formula	space group	theory	result
orthorhombic TaW3Mo4	Immm	r²SCAN	mean Bader atomic volume of tantalum 14.6 Å3; mean Bader atomic volume of tungsten 17.0 Å3; mean Bader atomic volume of molybdenum 15.6 Å3
monoclinic NiP2O6 (nickel metaphosphate)	C2/c	r²SCAN+U	mean Bader atomic volume of nickel 8.8 Å3; mean Bader atomic volume of phosphorus 2.8 Å3; mean Bader atomic volume of oxygen 14.9 Å3
monoclinic Fe3Ni6Rh	P2_1/m	r²SCAN	mean Bader atomic volume of iron 10.5 Å3; mean Bader atomic volume of nickel 11.2 Å3; mean Bader atomic volume of rhodium 14.4 Å3
Fe2Pd5Au5	C2/m	r²SCAN	mean Bader atomic volume of iron 10.8 Å3; mean Bader atomic volume of palladium 15.5 Å3; mean Bader atomic volume of gold 17.7 Å3
tetragonal Mn2Ir9Zn	P4/mmm	r²SCAN	mean Bader atomic volume of manganese 8.9 Å3; mean Bader atomic volume of iridium 15.6 Å3; mean Bader atomic volume of zinc 9.3 Å3
La2CuZn3Ge4	P-4m2	r²SCAN	mean Bader atomic volume of lanthanum 22.5 Å3; mean Bader atomic volume of copper 15.6 Å3; mean Bader atomic volume of zinc 15.2 Å3; mean Bader atomic volume of germanium 21.9 Å3
tetragonal Y2Ni4GeP3	P-4m2	r²SCAN	mean Bader atomic volume of yttrium 14.1 Å3; mean Bader atomic volume of nickel 12.4 Å3; mean Bader atomic volume of germanium 15.1 Å3; mean Bader atomic volume of phosphorus 17.2 Å3
rhombohedral KU2(PO4)3	R-3c	r²SCAN+U	mean Bader atomic volume of potassium 21.9 Å3; mean Bader atomic volume of uranium 17.6 Å3; mean Bader atomic volume of phosphorus 2.8 Å3; mean Bader atomic volume of oxygen 18.2 Å3
tetragonal ordered Mg1.5Zn0.5Ag	P4/mmm	r²SCAN	mean Bader atomic volume of magnesium 6.3 Å3; mean Bader atomic volume of silver 29.9 Å3; mean Bader atomic volume of zinc 28.1 Å3
cubic V6FePt	Pm-3	r²SCAN	mean Bader atomic volume of vanadium 11.2 Å3; mean Bader atomic volume of iron 16.4 Å3; mean Bader atomic volume of platinum 22.0 Å3
orthorhombic Fe2Ru3Ir7	Fmmm	r²SCAN	mean Bader atomic volume of iron 9.4 Å3; mean Bader atomic volume of ruthenium 13.2 Å3; mean Bader atomic volume of iridium 15.3 Å3
hexagonal LaNi3Pt2	P6/mmm	r²SCAN	mean Bader atomic volume of lanthanum 19.6 Å3; mean Bader atomic volume of nickel 13.3 Å3; mean Bader atomic volume of platinum 18.8 Å3
Ni2ScSbO6	R3	r²SCAN+U	mean Bader atomic volume of nickel 9.0 Å3; mean Bader atomic volume of scandium 8.4 Å3; mean Bader atomic volume of antimony 9.0 Å3; mean Bader atomic volume of oxygen 12.2 Å3
orthorhombic La3Pt2Zn2Ge4	Immm	r²SCAN	mean Bader atomic volume of lanthanum 21.8 Å3; mean Bader atomic volume of platinum 26.2 Å3; mean Bader atomic volume of zinc 16.2 Å3; mean Bader atomic volume of germanium 21.4 Å3
rhombohedral Sc4Pd2ZnGa	R-3m	r²SCAN	mean Bader atomic volume of scandium 11.5 Å3; mean Bader atomic volume of palladium 27.1 Å3; mean Bader atomic volume of zinc 22.0 Å3; mean Bader atomic volume of gallium 24.3 Å3
Mg3(PO4)2	P-1	r²SCAN	mean Bader atomic volume of magnesium 4.9 Å3; mean Bader atomic volume of phosphorus 2.7 Å3; mean Bader atomic volume of oxygen 15.1 Å3